Computed values

PET-OMat-S+D3(BJ) (machine-learned potential) gives YTaCl8 (P2) a shear modulus (Hill average) of 4.97 GPa, a Young's modulus (Hill average) of 12.94 GPa and a Poisson's ratio (Hill average) of 0.303. GGA-PBEsol gives a neutral Hf vacancy in HfPtSi2 (Pmn21) (32-atom cell) a mean outward shift of the defect site's first shell of neighbours of -0.054 Å and a largest shift of a host atom of 0.208 Å. MS2 gives the GaAl4P5(100) surface (I-4) (8.6 Å slab) an electron affinity of 4.82 eV. GGA-PBEsol gives a neutral Ga vacancy in InGaN2 (I-42d) (32-atom cell) a net spin moment of the cell of 2.998 μB and a largest spin moment on one atom of 0.437 μB. PBEsol+D3(BJ) predicts that zinc-blende AlAs (F-43m) has a mean electronic relative permittivity of 9.775, a long-wavelength refractive index (mean over directions) of 3.127 and a birefringence (extraordinary less ordinary index) of 0.000. As measured, AlAs (F-43m) has an electronic permittivity of 8.2 (zinc-blende) and a refractive index of 2.97 (at 900 nm). LDA gives the RhPd2(0001) surface (P-3m1) (6.7 Å slab) (remark: doubtful: it includes the strain energy of another functional's geometry) a surface energy of 1.90 J/m2. GGA-PBE gives the Cd2SeTe(11-20) surface (R3m) (8.9 Å slab) an ionization potential of 5.43 eV. LDA gives a neutral In self-interstitial in InGaP2 (P3m1) (supercell size: 32 atoms) a calculated widest gap near the Fermi level of 0.541 eV and a calculated gap between filled and empty levels of 0.000 eV. In the lab, undoped InGaP2 (phase not stated) shows a band gap of 1.8 eV. WC predicts that the HfTiO4(100) surface (C2/m) (5.1 Å slab) has a calculated band gap of 2.64 eV. Experiment gives HfTiO4 (orthorhombic, Pbcn) an optical gap of 3.42 eV (film, annealed, indirect allowed transition, XPS Hf:Ti 0.38:0.62, optical absorption). GGA-PBE gives neutral O at an interstitial site in NaH (I4/mmm) (+1% biaxial (001) strain, 32-atom supercell, H-rich conditions) a formation energy of -3.40 eV. GGA-PBE gives Al2Ga2NAs3 (C2) a density of 4.548 g/cm³, a mean distance to the nearest neighbour of 2.170 Å, a lattice constant a of 11.98 Å, a lattice constant b of 5.428 Å, a lattice constant c of 5.437 Å and a β of the conventional cell of 116.8 °. GGA-PBEsol predicts that Ca2BrCl3 (Pm) has a static dielectric constant of 7.3. GFN1-xTB (tight binding) gives neutral H at an interstitial site in W2S3Se (P3m1) (supercell size: 24 atoms) (remark: doubtful: it relaxed to a cell whose proportions differ from the given one's by over 8%) a calculated widest gap near the Fermi level of 0.859 eV and a calculated gap between filled and empty levels of 0.000 eV. PBE0@PBE predicts that zinc-blende ZnO has a calculated widest gap near the Fermi level of 3.086 eV and a calculated gap between filled and empty levels of 3.086 eV. Experiment gives it a band gap of 3.27 eV (zinc blende). GGA-PBE gives K2AgNbS4 (Fddd) (remark: doubtful) an electron effective mass of 2.40 m_e. PBEsol+D3(BJ) predicts that a 2D sheet of BiSbSeTe2 (C2/m) (2-layer stack) has an electron affinity of 4.35 eV. LDA gives a slab cut parallel to the (10-10) plane of CdO (approximately 12 Å thick, with Ni on the outermost Cd sites) a mean distance to the nearest neighbour of 2.021 Å, a height between the outermost atoms of 9.438 Å and a distance from a replaced site to the nearest atom of the rest of the film of 1.792 Å. GGA-PBEsol gives Cs3Ba (Fm-3m) a volume of 90.8 Å³/atom. LDA gives the Sb4S3Te3(010) surface (C2/m) (6.1 Å slab) (remark: doubtful) a work function of 4.82 eV. r2SCAN+D3(BJ) predicts that a sheet of Mg2SnBr6 (C2/m) (1 layer) has an ionization potential of 6.54 eV. LDA predicts that neutral antisite Mo on the Si sublattice (site 2 of 3) in MoSi3C4 (P3m1) (supercell size: 32 atoms) has a density of states within about 0.4 eV of the Fermi level of 0.355 states/eV per atom. HSE06@PBE predicts that the Pb2SSe(100) surface (P4/nmm) (8.6 Å slab) has an electron affinity of 3.32 eV. GGA-PBEsol predicts that a F dopant on an O site (next to 2 Zr) in HfZrO4 (P-4m2) (x_F = 6.25%) (remark: doubtful) has a net spin moment of the cell of 0.956 μB. WC predicts that In6SbAs2P3 (P31m) has a formation energy of -0.15 eV/atom. optB88-vdW predicts that Ge2BiSb3Te4Se4 (Cm) (remark: doubtful: it includes the strain energy of another functional's geometry) has an energy of mixing from Ge2BiSb3Te8 and Ge2BiSb3Se8 in the Cm structure of 21.88 meV/atom. LDA predicts that a Si dopant on a Sb site (site 2 of 2) in Ge3Sb2Se6 (R3m) (x_Si = 16.7%) has a density of states within about 0.4 eV of the Fermi level of 0.148 states/eV per atom. GGA-PBEsol gives a slab cut parallel to the (11-20) plane of ZrWC2 (film thickness ~9 Å, plane indexed on the ordered lattice, Ta replacing the outermost W atoms) a mean distance to the nearest neighbour of 2.153 Å, a height between the outermost atoms of 7.975 Å and a distance from a replaced site to the nearest atom of the rest of the film of 2.080 Å. GGA-PBE gives Pb substituting for Ag in Mg2PdAg (P4/mmm) (1 in 8) a substitution energy of 0.53 eV. GGA-PBE predicts that In4AsSbP2 (Amm2) has a longitudinal speed of sound in a polycrystal of 4.039 km/s, a transverse speed of sound in a polycrystal of 2.218 km/s and an elastic Debye temperature of 237.8 K. GGA-PBEsol predicts that a Ge dopant on an As site in LiFeAs (P4/nmm) (site fraction 1/8) (remark: doubtful) has a change in volume per atom of 0.191 %. MACE-MPA-0 (machine-learned potential) predicts that WIrO4 (Cmmm) (remark: doubtful: it relaxed to a cell whose proportions differ from the given one's by over 8%) has a lowest optical phonon at the zone centre (negative if imaginary) of 118.9 cm⁻¹. rev-vdW-DF2 predicts that a sheet of NbSeTe (P63mc) (2 layers) has a mean distance to the nearest neighbour of 2.673 Å, a height between the outermost atoms of 10.25 Å and a mean spacing of the layers of 6.730 Å.